formula & symmetry & method & remark & result \\
\hline
Sc$_{2}$Pt$_{7}$Al$_{12}$ & P$\bar{6}$ & DFT (r2SCAN) & - & energy of formation -1.0 eV per atom \\
IrSn$_{2}$ & Cmce & DFT (r2SCAN) & - & wavelength (dip in reflectance) 580 nm; reflectance (dip in reflectance) 40 % \\
Mg$_{4}$Au$_{5}$In & P4/mmm & DFT (r2SCAN) & - & electrons per atom (filled shells, Au 5d) 9.8; band centre from the Fermi level (filled shells, Au 5d) -5.05 eV; electrons per atom (filled shells, In 5s) 1.3; band centre from the Fermi level (filled shells, In 5s) -5.54 eV; electrons per atom (filled shells, In 5p) 2.4; band centre from the Fermi level (filled shells, In 5p) -4.05 eV \\
LaAcTh2Sb4 & P2/m & r2SCAN+rVV10 & - & band centre from the Fermi level (filled shells, Sb 5p) -2.67 eV \\
Mn$_{2}$N & P$\bar{3}$1m & DFT (r2SCAN) & metallic, and in good metals electrons carry most of the heat & bulk over shear modulus 1.26; longitudinal sound speed 5.96 km/s; transverse sound speed 3.70 km/s; mean sound speed 4.08 km/s; Debye temperature 545 K; minimum lattice thermal conductivity 1.5 W/(m K) \\
C$_{9}$H$_{18}$N$_{2}$O$_{3}$S & P2$_{1}$ & hybrid DFT (HSE06) & - & calculated band gap 6.3 eV \\
CoU$_{2}$O$_{6}$ & P321 & r2SCAN+U & - & energy above hull 0.0 meV/atom; density 8.65 g/cm³ \\
La$_{3}$Cu$_{2}$Ga & Cmmm & DFT (r2SCAN) & - & field gradient Vzz (Cu) -0.93 ×10²¹ V/m²; field gradient's asymmetry (Cu) 0.72; quadrupole coupling size (Cu) 4.96 MHz; highest NQR line (Cu) 2.69 MHz; field gradient Vzz (Ga) 1.47 ×10²¹ V/m²; field gradient's asymmetry (Ga) 0.81 \\
NaBiMoReO8 & I-4 & r2SCAN+U & - & mean electron mass 4.70 electron masses \\
Fe$_{2}$IrSi & F$\bar{4}$3m & DFT (r2SCAN) & - & reflectance (450 nm) 46 %; reflectance (550 nm) 64 %; reflectance (633 nm) 62 %; reflectance (650 nm) 60 % \\
Ba$_{2}$UTiTe$_{7}$ & Pnma & r2SCAN+rVV10 & - & sizes of spin moments (with spin-orbit coupling, U) 2.12 μB; sizes of spin moments (with spin-orbit coupling, Ti) 0.19 μB; net spin moment (with spin-orbit coupling) 1.91 μB per formula unit \\
La$_{3}$AgGa$_{3}$Ge$_{2}$ & P$\bar{6}$2m & DFT (r2SCAN) & - & states at the Fermi level per eV per atom of its element (La 5d) 0.66; states at the Fermi level per eV per atom of its element (La 4f) 0.082; states at the Fermi level per eV per atom of its element (Ag 4d) 0.14; states at the Fermi level per eV per atom of its element (Ga 4s) 0.091; states at the Fermi level per eV per atom of its element (Ga 4p) 0.27; states at the Fermi level per eV per atom of its element (Ge 4s) 0.023 \\